Calculated properties

compound; system; method; remark; distance from the attacked In to the leaving O [Å]; distance from the attacked In to the molecule's attacking H [Å]; distance from the molecule's attacking H to the transferred H [Å]; distance from the leaving O to the transferred H [Å]
In₂O₃ in the amorphous state; reaction In-O + H2 → In-H + H-O of one molecule with one In-O bond, at one 2.13 Å bond picked for a low transition state, with the attacked In bonded to 5 O, and the leaving O to 4 In at angles of 102°, 112° and 141° to the bond, in the product; r2SCAN+rVV10; "a learned potential made the glass; other bonds change too; reducing the cations instead may be far more favourable"; 3.46; 1.90; 1.20; 1.02